Calculated properties

With PBEsol, we obtain for a neutral C vacancy in Ti3CS (space group Cmcm) (30-atom cell, from the pure elements) a defect formation enthalpy ΔHf of 2.24 eV.
With HSE12s, we obtain for the (010) surface of La5IrGa2 (space group Pbam) (18.1 Å film) an average DOS within approximately ±0.2 eV of the Fermi level of 0.862 states/eV per atom.
With r2SCAN, we obtain for rubidium replacing cesium in cesium thorium chloride (Cs2ThCl6) (space group Fm-3m) (1/8 substitution) an a of 10.80 Å, a mean dopant-site bond length (CN = 12) of 3.788 Å and a volumetric strain based on volume per atom of -0.690 %.
Calculations on the (001) surface of WMoIrAg (space group Pmma) (9.8 Å film) with HSE06 yield a calculated band-gap energy of 0.00 eV.
With r2SCAN-L, we obtain for zirconium gallium antimonide (Zr5Ga2Sb) (space group Fmmm) an average DOS within approximately ±0.4 eV of the Fermi level of 1.129 states/eV per atom.
Calculations on Cu9Co2Sb (space group P-3m1) with MACE-MPA-0 (machine-learned potential) (remark: not the ground state) yield an atomic volume of 12.8 Å3/atom.
With PBEsol, we obtain for the intermetallic WCo2Ni (100) surface (space group I4/mmm) (slab thickness = 9.0 Å) an average DOS within approximately ±0.2 eV of the Fermi level of 1.420 states/eV per atom.
With HSE06, we obtain for Au substituting for Nb in Nb3Ir (space group Pm-3n) (1 in 24) an average DOS within approximately ±0.4 eV of the Fermi level of 0.494 states/eV per atom.
Calculations on intermetallic Sc4HfCu5 (space group P4/mmm) with MS1 (remark: doubtful: it includes the strain energy of another functional's geometry) yield a formation energy of -0.28 eV atom⁻¹.
Calculations on a freestanding sheet of TiSTe (space group R-3m) (3 monolayers) with r2SCAN+D3(BJ) (remark: doubtful) yield a work function Φ of 4.75 eV.
Calculations on the (010) surface of strontium oxide (SrO2) (space group C2/c) (slab thickness = 7.6 Å) with r2SCAN yield a valence band maximum below the vacuum level of 3.87 eV.
Calculations on YSc3Al4O12 (space group Pm) with PBEsol yield an εs of 19.0.
With SevenNet-0 (machine-learned potential), we obtain for lanthanum yttrium tin nitride (LaY5Sn3N2) (space group Imm2) a speed of sound (shear waves, polycrystal) of 1.820 km s⁻¹ and an elastic Debye temperature θD of 206.6 K.
With PBEsol, we obtain for a neutral Mg vacancy (site 1 of 3) in Mg3TaIr4 (space group P4/mmm) (32-atom cell, from the pure elements) a defect formation enthalpy ΔHf of 3.76 eV.
Calculations on Li substituting for Mg (6-fold site) in Mg2PdO4 (space group Imma) (1 in 16) with r2SCAN yield a ΔE_sub of 3.74 eV.
Calculations on the Y4N2Te3 (010) surface (space group C2/m) (slab thickness = 4.0 Å) with HSEsol yield a valence band maximum below the vacuum level of 6.13 eV.